First-principles data

Within WC, SnMgSe$_{2}$ (No. 123) (remark: doubtful: the cell and its end members may not have kept one structure) is found to have an energy of mixing ΔE$_{mix}$ (reference states: SnSe and MgSe, both in space group Fm$\bar{3}$m) of 81.54 meV per atom.

Sn$_{3}$MgSe$_{4}$ (No. 221) was studied in DFT (LDA) (remark: doubtful: it includes the strain energy of another functional's geometry), where its energy of mixing ΔE$_{mix}$ (reference states: SnSe and MgSe, both in space group Fm$\bar{3}$m) equals 54.54 meV per atom.